First-principles data

Task: estimate the PBE+D3(BJ) result for the (11-20) facet of Al₂As₃Ga₂Sb in R3m (10.2 Å film).
Answer: VBM depth below vacuum 4.9 eV

Task: estimate the PBE+U result for cubic strontium hafnate.
Answer: B0 164 GPa

Q: What does DFT-LDA give for PtSi₂Ti in Pmn2₁ (remark: doubtful: it includes the strain energy of another functional's geometry)?
A: The formation enthalpy is -0.6 eV per atom.

Task: estimate the DFT-LDA result for AlCsS₂ in C2/c.
Answer: formation enthalpy -1.5 eV per atom